Calculated properties

m-HfO₂, Si_Hf-Ba_Hf complex, in the q = -2 charge state by r2SCAN (remark: such values missed their lab check) → initial-state O 1s binding-energy shift from the perfect crystal (one atom 1.1 Å from the defect's centre) -0.95 eV, initial-state O 1s binding-energy shift from the perfect crystal (one atom 1.9 Å from the defect's centre) -0.05 eV, initial-state O 1s binding-energy shift from the perfect crystal (one atom 2.2 Å from the defect's centre) 0.17 eV, initial-state O 1s binding-energy shift from the perfect crystal (one atom 2.7 Å from the defect's centre) -0.71 eV, initial-state O 1s binding-energy shift from the perfect crystal (one atom 3.2 Å from the defect's centre, the lower in value of 2 sorts there) -0.65 eV, initial-state O 1s binding-energy shift from the perfect crystal (one atom 3.2 Å from the defect's centre, the higher in value of 2 sorts there) -0.24 eV